Simulation summary

HfNb2C2N (space group Immm); r2SCAN; formation energy per atom: -1.04 eV per atom
Hf3Ni4As4 (space group Pm); r2SCAN+rVV10; formation energy per atom: -0.80 eV per atom
La3ThN4 (space group Pm-3m); r2SCAN; formation energy per atom: -1.59 eV per atom
Ta3Al2Si4 (space group C2); r2SCAN; formation energy per atom: -0.41 eV per atom
lithium yttrium tetrafluoride (space group I41/a); r2SCAN+rVV10; formation energy per atom: -4.09 eV per atom
La8InGa7O24 (space group P-1); HSE06; formation energy per atom: -2.76 eV per atom
Ti5Ga3 (space group P63/mcm); r2SCAN; formation energy per atom: -0.48 eV per atom
Mn2RuSn3 (space group Cmmm); r2SCAN; formation energy per atom: -0.15 eV per atom
alpha-arsenic monosulfide; r2SCAN+rVV10; formation energy per atom: -0.16 eV per atom [expt.: formation enthalpy -30.9 kJ/mol for AsS (realgar, 298.15 K)]
AlCrO3 (space group R-3); r2SCAN; formation energy per atom: -2.85 eV per atom
Ba6Pd2Ag (space group P-31m); r2SCAN; formation energy per atom: -0.35 eV per atom
Zr8C4O3 (space group C2/m); PBEsol; formation energy per atom: -1.66 eV per atom